First-principles data

MgZn6Se7 in R3m, rhombohedral, (0001) plane strained biaxially by +1.6%, remaining dimensions unchanged by PET-MAD-S 1.6+D3(BJ) (machine-learned potential) -> strain energy 5.142 meV atom⁻¹, average in-plane stress (σxx + σyy)/2 (tensile > 0) 2.178 GPa
LaYRu6Si4 in Pmmm by PET-OMat-S (machine-learned potential) -> bulk modulus 173 GPa
BiSbSe2Te, 2D slab, strained +1.5% along both in-plane axes by PET-OMat-S+D3(BJ) (machine-learned potential) -> min. optical phonon freq. at Γ (imag. as negative) 47.26 1/cm
Co2Pd in P-3m1, trigonal, biaxially strained by -3% in the (0001) plane by LDA (VWN) -> net spin moment 1.2 μB/atom
CsCl-type CaPd in Pm-3m by PBE -> cell volume per atom 22 A^3/atom
zinc-blende TiC in F-43m by WC -> bulk modulus 174 GPa [experiment: TiC (NaCl structure, Fm-3m): bulk modulus = 242 GPa (from elastic constants)]
Mg3Hg2ZnS6 in P3m1, trigonal by rVV10+SOC -> E_form -1.0 eV/atom
Sb2SeTe2, 2D slab, strained +4.8% along both in-plane axes by WC (remark: without LO-TO splitting) -> highest-frequency Γ mode without LO–TO splitting 169 1/cm
spinel MgGa2O4 in Fd-3m, cubic, biaxially strained by -1% in the (001) plane by PBEsol (remark: doubtful) -> orientationally averaged effective hole mass (harmonic average) 1.413 mₑ
ordered InP0.25As0.75 in R3m, rhombohedral by PBEsol -> cell volume per atom 28 A^3/atom
BaCaMn2Bi4 in P4mm, +1% biaxial strain in the (100) plane by PBEsol (remark: not the ground state) -> calculated energy gap 0.0 eV
YAlN2 in P3m1, trigonal by SevenNet-0 (machine-learned potential) -> G_VRH 30.74 GPa, E_VRH 84.80 GPa, elastic constant C11 162.2 GPa, elastic constant C12 79.58 GPa, elastic constant C13 98.04 GPa, elastic constant C33 188.2 GPa